First-principles data

Zn5In2TeSe7 [Cm] was studied in DFT-PBEsol, where its atomic volume equals 24.9 Å³/atom. Within DFT-PBEsol, the (10-10) surface of Cd2ZnSe3 [P31m] (18.8 Å film) is found to have an E_surf of 0.30 J m-2. Within DFT (LDA), a (0001) surface slab of Zr3In (thickness: approx. 10 Å) is found to have an average DOS within approximately ±0.2 eV of the Fermi level of 1.562 states/eV per atom. Within hybrid DFT (HSE06), P substituting for O (5-fold site) in LaO2 [C2/m] (1 in every 36 substituted) is found to have a theoretical max. energy gap near E_F of 1.848 eV, a theoretical E_LUMO − E_HOMO of 1.517 eV, a total spin magnetic moment of the cell of 1 μB and a maximum spin magnetic moment on a single atom of 0.146 μB. Within DFT-PBEsol, a neutral vacancy on the vanadium sublattice (next to 4 Ti and 4 V) in TiV3 [Fm-3m] (supercell size: 32 atoms) is found to have an average DOS within approximately ±0.4 eV of the Fermi level of 1.593 states/eV per atom. Within r2SCAN+rVV10, Ge substituting for Te in PtTe [R-3m] (1 in 14) (remark: doubtful) is found to have a substitution energy E_sub of 0.52 eV. Se substituting for Te in Cd3ZnS3Te [R3m] (1 in 4) was studied in DFT (r2SCAN), where its cell parameter a equals 8.313 angstrom, its length of lattice vector c equals 10.31 angstrom, its mean distance between the dopant and its 4 nearest neighbours equals 2.583 angstrom and its change in cell volume per atom equals -1.372 %. Within hybrid DFT (HSE06), the In2Ga3As2Sb3(100) surface [Imm2] (8.6 Å thick) (remark: doubtful: it includes the strain energy of another functional's geometry) is found to have an E_surf of 0.48 J m-2. Within PET-OMat-S (machine-learned potential), Sr4Ga2SiGeN2 [Pm] is found to have an atomic volume of 23.7 Å³/atom. Within DFT-PBEsol, Au substituting for Ag in AgAs2 [P2_1/c] (1 in every 8 substituted) is found to have a substitution energy E_sub of -0.02 eV. Mg substituting for Ca in CaF2 [Pnma] (1 in every 8 substituted) was studied in hybrid DFT (HSE06), where its cell parameter a equals 5.990 angstrom, its lattice parameter b equals 3.639 angstrom, its length of lattice vector c equals 6.831 angstrom, its mean distance between the dopant and its 7 nearest neighbours equals 2.251 angstrom and its change in cell volume per atom equals -1.347 %. Within DFT-PBEsol, BaPd2Al [R-3m] is found to have an average DOS within approximately ±0.4 eV of the Fermi level of 0.471 states/eV per atom. A neutral Pd-on-Pt antisite (next to 4 Pd and 8 Pt) in Pt6PdNi [P4/mmm] (32-atom cell) was studied in DFT-PBEsol, where its average DOS within approximately ±0.4 eV of the Fermi level equals 1.468 states/eV per atom, its spin polarization near E_F equals -17.07 %, its total spin magnetic moment of the cell equals 6.357 μB and its maximum spin magnetic moment on a single atom equals 0.745 μB. the LiScSi2O6 clinopyroxene(001) surface [C2/c] (5.0 Å thick) was studied in MS-PBEl (remark: doubtful: it includes the strain energy of another functional's geometry), where its E_surf equals 1.30 J m-2. Within r2SCAN+SOC, ordered V7W0.5Mo0.5 [Cmmm] is found to have an average DOS within approximately ±0.4 eV of the Fermi level of 1.393 states/eV per atom. Sb substituting for Ta (4-fold site) in Ta5Si3 [Fmmm] (1 in every 20 substituted) was studied in DFT-PBEsol, where its average DOS within approximately ±0.4 eV of the Fermi level equals 0.415 states/eV per atom. the Mg2SnSiP4(100) surface [I-4] (14.5 Å thick) was studied in DFT (LDA), where its electron affinity equals 3.90 eV. the Ba4SnF10(100) surface [I4/m] (9.6 Å thick) was studied in vdW-DF-cx, where its ionization energy equals 3.66 eV. Within hybrid DFT (HSE06), the ordered Sn0.2Ge0.8(101) surface [I4_1/a] (slab thickness 9.9 Å, H-passivated) is found to have an electron affinity of 3.35 eV. Within DFT (r2SCAN), HfTiPt3 [Cmcm] is found to have a mean bond length at the Ti site for 14-fold coordination of 2.987 angstrom. Within hybrid DFT (HSE06), the PbFCl-type BaFI(100) surface (6.9 Å thick) is found to have a theoretical energy gap of 4.07 eV. the CoPTe(010) surface [Pca2_1] (11.6 Å thick) was studied in DFT (r2SCAN), where its ionization energy equals 5.08 eV. the ScFeSi(100) surface [P4/nmm] (11.7 Å thick) was studied in PET-OMat-S (machine-learned potential), where its E_surf equals 1.93 J m-2. Within DFT-PBEsol, the (100) surface of TiV2N [P4/nmm] (6.0 Å film) is found to have an E_surf of 3.01 J m-2. the AuIn8(100) surface [I4/mmm] (19.6 Å thick) was studied in hybrid DFT (HSE06) (remark: doubtful: it includes the strain energy of another functional's geometry), where its E_surf equals 0.39 J m-2. BiTeO4 [Cc] was studied in evGW0@PBEsol, where its theoretical max. energy gap near E_F equals 4.070 eV and its theoretical E_LUMO − E_HOMO equals 4.070 eV. Hg substituting for Al in SrAlGeH [P3m1] (1 in 18) was studied in r2SCAN+D3(BJ) (remark: doubtful: it includes the strain energy of another functional's geometry), where its substitution energy E_sub equals 1.35 eV. Within SCAN+rVV10, Ba substituting for Y in YRhH6 [R-3m] (1 in every 4 substituted) (remark: doubtful: it includes the strain energy of another functional's geometry) is found to have a substitution energy E_sub of 2.48 eV. I substituting for Te (site 2 of 3) in HgZn5Se3Te3 [Cm] (1 in every 9 substituted) was studied in hybrid DFT (HSE06) (remark: doubtful), where its substitution energy E_sub equals 1.25 eV. Within r2SCAN+rVV10, a neutral Cl vacancy (next to 2 Cl) in Rb2AgCl7 [C2/m] (40-atom cell) is found to have a total spin magnetic moment of the cell of 1 μB and a maximum spin magnetic moment on a single atom of 0.451 μB. Within MS0, the LiCaAs(001) surface [Pnma] (3.9 Å thick) is found to have an ionization energy of 2.81 eV. Within DFT (r2SCAN), Pb substituting for Ti in L12 TiPt3 (1 in every 8 substituted) (remark: doubtful) is found to have an average DOS within approximately ±0.4 eV of the Fermi level of 0.558 states/eV per atom.